DFT results

| Crystal | Symmetry | System | Functional | Remark | Result |
|---|---|---|---|---|---|
| a-Al2O3 with an OH site density of 7.2 sites/nm² | - | reaction O-H* + Ru(tmm)(CO)3 → O-Ru(CO)3(tmm·H)* (Ru(tmm)(CO)3 = tricarbonyl(trimethylenemethane)ruthenium) at a full inhibitor layer of acetylacetone (enol) (bound by Hacac + OH* → C5H7O2* + H2O; 3.6 per nm²), supercell area of 1.11 nm² | r2SCAN+rVV10 | not checked against measurements; a surface atom is drawn up, over an unknown barrier; one patch of a glass that a learned potential made; the slab has a lower form | adsorbed-product state energy with respect to the isolated reactants 1.62 eV |
| gaseous RuI3 | - | name: ruthenium triiodide | CCSD(T)//ωB97X-D3(BJ) | not checked against measurements; probably a little low, as the bonds to iodine come out too short | vertical electron affinity 3.08 eV; anion vertical detachment energy 3.92 eV |
| AlMe3 adsorbed on α-cristobalite SiO2(101) with 4.9 NH2 per nm² | - | adsorbed as the whole molecule, 0.61 per square nanometre | r2SCAN+rVV10 | the surface is metastable, as it has a lower form | shortest Al-N bond length between adsorbate and surface 2.04 Å; largest change in Al-C bond length on adsorption 0.040 Å |
| reaction Ru(EtCp)(dmpd)* → Ru(dmpd)* + (EtCp)* on Ru(0001) precovered with 3.8 NH per nm² | - | 1.59 nm² cell, dmpd: 2,4-dimethylpentadienyl | rev-vdW-DF2 | this method missed its lab check on clean surfaces' barriers; the saddle is mainly another motion than the bond's breaking | E_TS − E_IS, with the adsorbed reactant as initial state 1.14 eV |
| hydroxylated m-ZrO2(-111) slab carrying 4.5 bridging OH per nm² | - | MoOF4 adsorbed, supercell area of 1.33 nm² | transition-state theory on rev-vdW-DF2//r2SCAN+rVV10 | not checked against measurements; includes a rearrangement of the surface | E_a(molecular desorption, 250 °C) in the Arrhenius rate law 2.44 eV; log10(k_des/s⁻¹) for molecular desorption at 150 °C -10.7; log10(k_des/s⁻¹) for molecular desorption at 250 °C -5.2; log10(k_des/s⁻¹) for molecular desorption at 350 °C -1.4; log10(k_des/s⁻¹) for molecular desorption at 450 °C 1.3 |
| dimer-reconstructed Si(100)-(2×1) surface with each dimer atom capped by one H | - | etch step H2O2(g) → H2O (near the surface, with no covalent bond to it) + O (on the site's own Si and its neighbour Si), with the surface's Si-Si parted (the first reaction of H2O2 near the Si-Si back bond of (*O)(*Si)(*SiH)SiH; O inserted in one of its back bonds), cell area 1.18 nm² | r2SCAN+rVV10 | - | O–O distance at the saddle point, bond broken by the reaction 1.71 Å; lower bound for the TS imaginary mode (magnitude) 344 cm-1 |
| InGaZnO4 (amorphous, low density, 5.24 g/cm³) | - | Ga atom (bonded to 4 O; 1.98 Å from the defect) at an O vacancy holding one H (charge +1; as H on metal; the missing O was bonded to 1 In, 2 Ga and 1 Zn; nearest metals Ga at 2.0 Å, Ga at 2.0 Å, Zn at 2.1 Å, In at 2.4 Å and Zn at 3.7 Å) | LAK on r2SCAN geometries | such values missed their lab check; a learned potential made the glass; the structure isn't a minimum in HSE06 | gallium-71 quadrupolar coupling C_Q -14.4 MHz |
| hafnium silicate | I41/amd | vacant hafnium site, N↑ − N↓ equivalent to 0 μB at q = -2 and 1 μB at q = -3 | DD-r2SCAN | a lower electronic state was found; one charge is never the lowest (negative U); such values missed their lab check | vertical emission energy for recombination of a conduction band electron with the defect in charge state -2 0.62 eV; vertical hole photoionization energy of the defect in charge state -2 7.96 eV |
| oxygen-deficient Al-doped rutile TiO2 (2 Ti-site Al and 1 O vacancy in 16 f.u.) | - | min-energy config. found, (101) film, +2% biaxial strain, SG P1, ideal rutile axes, monodomain, 0 K, const. strain | LDA | the same calculation in r2SCAN+rVV10 missed its lab check; the rutile cell can't hold a distortion that may lower it; for one orientation of the dopants; seems to include a switch that may be irreversible; the cell is polar, so this may be a frozen ferroelectric's response; r2SCAN+rVV10 missed a lab check of how strain shifts anatase's soft mode; undoped rutile TiO2 comes out much too soft | field-induced polarization perpendicular to the film at 1 MV/cm, for the softer field polarity 26.11 μC cm⁻²; stored energy density U (E = 1 MV/cm, out of plane, softer polarity) 4.82 J/cm³ |
| an adlayer of atomic C on Al/Rh-terminated RhAl(110) | - | 1.01 nm² cell | rev-vdW-DF2 | - | work function at an adsorbate density of 1.0 nm⁻² 5.03 eV; q_Bader per adsorbate (average, 1.0 nm⁻²) -1.64 e; work function at an adsorbate density of 4.0 nm⁻² 5.01 eV; q_Bader per adsorbate (average, 4.0 nm⁻²) -1.17 e; work function at an adsorbate density of 5.9 nm⁻² 5.36 eV; q_Bader per adsorbate (average, 5.9 nm⁻²) -1.14 e |
| gas-phase reaction Al(CH2CHCH2)Cl2 → AlHCl2 + CH2CCH2 | - | - | r2SCAN+rVV10//PBE0-D3(BJ) | the same calculation in ωB97M-V missed its lab check on main-group barriers; a bond opens before this saddle, over an unknown barrier | ΔH‡_298 (single step) 174.9 kJ mol⁻¹ |
| Mo(110) with half a monolayer of O adsorbed at three-fold hollows in a (2×1) pattern | - | Ru atom (bonded to 8 C) of intact adsorbed RuCpEt(CO)2, adsorbed at a surface density of 0.89 × 10¹⁴ per cm² | RPBE ΔSCF on r2SCAN+rVV10 geometries | not checked against measurements; less sure for a transition metal in a compound | core-level Ru 3d5/2 binding-energy shift (relative to Ru bonded to 8 C in gaseous RuCpEt(CO)2, after adding the adsorbate-free surface's work function) -1.62 eV |